DFT results

According to PBE+SOC, a 2D form of PtTe (space group R-3m) (1 layer thick) has a density of states within about 0.2 eV of the Fermi level of 0.596 states/eV per atom.
According to r²SCAN, the (010) surface plane of ordered MoGe<sub>0.5</sub>Si<sub>1.5</sub> (space group Amm2) (6.8-Å-thick slab) has a density of states within about 0.2 eV of the Fermi level of 0.573 states/eV per atom.
According to PBEsol, the (100) surface plane of W<sub>2</sub>Co<sub>2</sub>CSe (space group Pmn2<sub>1</sub>) (3.8-Å-thick slab) has a density of states within about 0.2 eV of the Fermi level of 0.901 states/eV per atom.
At the vdW-DF-cx level, the (100) surface plane of CoAuSi<sub>2</sub> (space group Pmn2<sub>1</sub>) (7.0-Å-thick slab) shows a density of states within about 0.2 eV of the Fermi level of 0.566 states/eV per atom.